DFT results

| Crystal | Symmetry | Case | Functional | Remark | Result |
|---|---|---|---|---|---|
| ZrMoTe4 | Cm | sheet, 1 layer | LDA | doubtful: the average over energy may be far from the value at the Fermi level itself, and can even change the other way | density of states within about 0.2 eV of the Fermi level 0.797 states/eV per atom |
| YSc2Al3N6 | P-3m1 | C_{N} (next to 6 Al), on 1 of 24 sublattice sites | TM | - | calculated gap between filled and empty levels 0.031 eV |
| In3Ga2Te5 | C2/m | Zn_{Ga}, on 1 of 6 sublattice sites | PBEsol | - | density of states within about 0.4 eV of the Fermi level 0.381 states/eV per atom |
| Pt2Ni8Ga (100) | C2/m | 12.3 Å thick layer | r2SCAN | - | density of states within about 0.2 eV of the Fermi level 0.927 states/eV per atom; spin polarisation near the Fermi level -60.08 %; largest spin moment on one atom 0.769 μB |
| Cu6MnWSe8 | P-4m2 | Se_{Cu}[0] (site 2 of 3), 32-atom supercell | PBEsol | - | net spin moment of the cell 7 μB; largest spin moment on one atom 3.301 μB |
| VNi2Si3 | P-4m2 | - | r2SCAN | - | elastic constant C33 272.9 GPa; elastic constant C44 71.06 GPa; Poisson's ratio (Hill average) 0.311 |
| SrCaNiZn | R3m | Ca_{Zn}[0], 28-atom cell, chemical potentials of the pure elements | SevenNet-l3i5 (machine-learned potential) | - | formation energy 1.37 eV |
| Fe4CoAl | - | (110)-oriented film, roughly 8 Å in thickness, outermost Al sites occupied by In | HSE06 | - | calculated band gap 0.00 eV |
| K2TeSe3 | P21/c | Sb_{Se} (site 3 of 3), on 1 of 12 sublattice sites | HSE06 | doubtful: the k-mesh, or the interpolation on it, may be too coarse | calculated gap between filled and empty levels 0.070 eV |
| Ag4Zn2TiGeSe8 | C2 | - | PET-MAD-S 1.6 (machine-learned potential) | - | formation energy -0.55 eV per atom |
| Zr3Pt5 | P4/mmm | Na_{Zr} (14-fold site), on 1 of 12 sublattice sites | HSE06 | - | density of states within about 0.4 eV of the Fermi level 0.400 states/eV per atom |
| CaPtAs (11-20) | P-6m2 | 4.2 Å thick layer | HSE06 | - | density of states within about 0.2 eV of the Fermi level 0.364 states/eV per atom |
| Ag5Se2S (100) | Imm2 | 6.6 Å thick layer | HSE06 | doubtful: the cells may differ in a second way, such as a distortion that only some of them made, so their differences needn't come from the stated change | work function 5.85 eV |
| Sc2MnMoO6 | R3 | - | PBEsol | doubtful | refractive index at 589 nm 1.349; refractive index at 193 nm 2.373 |
| SrCa3Zn2 | P4/mmm | - | PET-OMAD-S (machine-learned potential) | without LO-TO splitting | highest zone-center phonon frequency 175 cm⁻¹ |
| SrO2 | Immm | (100) surface, 10.5 Å film | HISS | - | calculated band gap 4.04 eV |
| Mg2HfGa5 | I4/mmm | (100) surface, 6.0 Å film | PET-OMAD-S (machine-learned potential) | - | surface energy 0.95 J/m² |
| half-Heusler MgCuSb | F-43m | neutral Sb interstitial, 24-atom cell | PBEsol | doubtful: a label or description may not fit the structure that was computed | density of states within about 0.4 eV of the Fermi level 0.264 states/eV per atom |
| NiCu5 (10-10) | P-3m1 | 8.7 Å thick layer | PBEsol | - | surface energy 2.04 J/m² |
| Cu4AgPd2In3Sn2 | Cm | - | r2SCAN | - | mean distance from Pd to its 10 nearest neighbours 2.818 Å |
| Zr5NiSb3 | P63/mcm | Sc_{Zr} (8-fold site), on 1 of 20 sublattice sites | r2SCAN+SOC | doubtful: it includes the strain energy of another functional's geometry | substitution energy -0.05 eV |
| PdNi5 (10-10) | P-62m | 3.8 Å thick layer | LDA | - | net magnetic moment 0.66 μB per atom |
| Cd2ZnS3 | Cm | V_{Zn}[0] (site 2 of 2), 36-atom cell, chemical potentials of the pure elements | PET-OMat-S+D3(BJ) (machine-learned potential) | - | formation energy 3.93 eV |
| melilite-type Ba2MgGe2O7 | - | S_{O} (next to 1 Ge), on 1 of 14 sublattice sites | AM05 | - | calculated widest gap near the Fermi level 3.198 eV; calculated gap between filled and empty levels 3.198 eV |